Calculated properties

[ωB97M-V/SMD//B3LYP-D4] attack by two HF(aq) on the SiN_x model cluster Si(NHSiH₃)(NH₂)₂-NHSiH₃ with rupture of the Si–N bond, associative mechanism, 3 additional explicit waters, preformed etchant complex at 1 mol/L (remark: this method missed its lab check): E_el(product complex) − E_el(separated reactants) = -211.1 kJ/mol
[ωB97M-V/SMD//B3LYP-D4] cleavage of the Al–O bond by H₂O₂ (O–O bond retained) in water for the Al(OH)F(H₂O)-OAl(OH)₂(H₂O) cluster model of Al₂O₃, extra explicit waters: 3, etchant: 1 M, path: new group binds to the metal first (remark: this method missed its lab check; includes the metal's uptake of water; the metal may hold too few waters; forms with a further bridge, which can be much lower, were left out): E_el(product complex) − E_el(separated reactants) = -76.1 kJ/mol
[ωB97M-V/SMD//B3LYP-D4] H₃PO₄-mediated Si–N bond scission in the SiBN model cluster SiF₃-NHBH₂ in water, 3 additional explicit water molecules, 1 M etchant, associative mechanism (remark: this method missed its lab check): E_el(product complex) − E_el(separated reactants) = -84.7 kJ/mol
[ωB97M-V/SMD//B3LYP-D4] Si–Si bond rupture in aqueous medium with F⁻ as the etching species (silicon represented by the cluster SiH(SiH₃)₂–SiH₃), 2 additional explicit water molecules, 1 M etchant, associative mechanism (remark: this method missed its lab check): E_el(product complex) − E_el(separated reactants) = -78.8 kJ/mol
[ωB97M-V/SMD//B3LYP-D4] Si-O hydrolysis aided by F⁻ (aqueous, SiO₂ modeled as the cluster Si(OSiH₃)₃-OH), 3 additional explicit water molecules, 1 M etchant, associative mechanism (remark: this method missed its lab check): E_el(product complex) − E_el(separated reactants) = -50.5 kJ/mol
[ωB97M-V/SMD//B3LYP-D4] H₃O⁺-assisted B–O bond scission by aqueous H₃PO₄ in the BF₂–OSi(OH)₃ cluster model of borosilicate glass, associative mechanism, 3 additional explicit waters, preformed etchant complex at 1 mol/L (remark: this method missed its lab check): E_el(product complex) − E_el(separated reactants) = -93.7 kJ/mol
[ωB97M-V/SMD//B3LYP-D4] scission of the Si-N bond of Si(OH)₃-NHSiH₃ (a Si3N4 model cluster) by OH⁻ in aqueous solution, associative path, 1 extra explicit water, 1 M etchant (remark: this method missed its lab check; with so few waters the separated reactants lie too high, so the etchant seems too reactive): E_el(product complex) − E_el(separated reactants) = -104.6 kJ/mol
[ωB97M-V/SMD//B3LYP-D4] aqueous cleavage of the Si-Si bond of SiH-Si at a corner of a ten-atom cage cut from silicon and capped with H, as on a (111) face (a cluster model of silicon) by water (helped by H3PO4), 3 additional explicit water molecules, 1 M etchant, associative mechanism (remark: this method missed its lab check): E_el(product complex) − E_el(separated reactants) = -60.8 kJ/mol
[ωB97M-V/SMD//B3LYP-D4] attack of aqueous OH⁻ on the SiGe cluster model Si(OH)₃-Si(GeH₃)₃ with cleavage of the Si–Si bond, 3 additional explicit water molecules, 1 M etchant, associative mechanism (remark: this method missed its lab check): E_el(product complex) − E_el(separated reactants) = -179.0 kJ/mol
[ωB97M-V/SMD//B3LYP-D4] the aqueous cleavage of the In-O bond of In(OH)2(H2O)-OIn(OH)2(H2O) (a cluster model of In2O3) by Cl⁻, 3 further explicit waters, etchant at 1 mol/L, a path on which the metal first binds the new group (remark: this method missed its lab check; a structure keeps a stray imaginary mode; includes the metal's uptake of water; the metal may hold too few waters; forms with a further bridge, which can be much lower, were left out): E_el(product complex) − E_el(separated reactants) = -88.6 kJ/mol
[ωB97M-V/SMD//B3LYP-D4] the aqueous oxidation of the Si-Ge bond of Si(OH)3-GeH3 (a cluster model of SiGe) by H2O2 with F⁻, 3 further explicit waters, etchant at 1 mol/L, its parts already together, multistep oxidation (remark: this method missed its lab check): E_el(product complex) − E_el(separated reactants) = -532.4 kJ/mol
[ωB97M-V/SMD//B3LYP-D4] scission by HF(aq) with HCl(aq) of the Si–N bond in the Si(NH₂)₂(OH)-N(SiH₃)₂ cluster model of SiN_x, associative mechanism, 3 additional explicit waters, preformed etchant complex at 1 mol/L (remark: this method missed its lab check): E_el(product complex) − E_el(separated reactants) = -221.6 kJ/mol